{"compound": "SiO2 on Si(001) (model 3)", "system": "Si atom (bonded to 1 H at 1.69 Å and 4 Si at 2.34 to 2.49 Å; bonded to the added H; 7.8 Å into the Si from the other interface) at interstitial H (charge -1; 8.9 Å into the Si from the interface) in a stack", "method": "r2SCAN ΔSCF on HSE06 geometries", "remark": "atoms' shifts narrowly missed their lab check; one small model of the interface; the frozen core made Si's shifts 12% too large in test molecules", "Si 2p core-level shift relative to the mean binding energy inside defect-free Si [eV]": -0.47}
{"compound": "o-Hf0.5Zr0.5O2(100) on a-SiO2", "system": "Si atom (bonded to 3 O at 1.74 to 1.93 Å; 3.2 Å from the defect's centre; 1.1 Å into the amorphous SiO2 from the interface) at an O vacancy with 2 La in place of Hf and Zr beside it (charge -2; 0.8 Å into the orthorhombic Hf0.5Zr0.5O2 from the interface) in a stack", "method": "HSE06 ΔSCF", "remark": "atoms' shifts narrowly missed their lab check; one small model of the interface; the alloy is an ordered stand-in; the frozen core made Si's shifts 12% too large in test molecules", "ΔEB(Si 2p) referenced to the average line position inside the a-SiO2 layer without the defect [eV]": -2.35}
{"compound": "HfO2/SiO2 on strained Si0.75Ge0.25(001) with the in-plane lattice constant of Si", "system": "Si atom (bonded to 1 H at 1.47 Å, 2 Si at 2.34 to 2.35 Å and 1 Ge at 2.39 Å; bonded to the added H; 1.5 Å into the Si0.75Ge0.25 from the Si0.75Ge0.25/SiO2 interface at the channel's upper face) at a Si vacancy with added 4 H (charge 0; 3.0 Å into the Si0.75Ge0.25 from the Si0.75Ge0.25/SiO2 interface at the channel's upper face) in a stack", "method": "PBEsol ΔSCF on HSE06 geometries", "remark": "atoms' shifts narrowly missed their lab check; one small model of the interface; the alloy is an ordered stand-in; the frozen core made Si's shifts 12% too large in test molecules", "Si 2p binding energy shift referenced to the average in the interior of defect-free Si0.75Ge0.25 [eV]": -0.16, "initial-state Si 2p CLS vs. the mean line of the defect-free Si0.75Ge0.25 interior [eV]": -0.49, "Si 2p CLS, final-state term (zero at the mean line inside defect-free Si0.75Ge0.25) [eV]": 0.33}